Q: What does r²SCAN give for Sc at the Σ7 (321)[-111] symmetric tilt grain boundary in bcc Mo (substituting for Mo 2.3 Å from the boundary plane, one solute atom per 0.93 nm²) (remark: this method missed its lab check)?
A: The segregation energy ΔE_seg from a bulk Mo substitutional site (negative if bound) is -0.29 eV.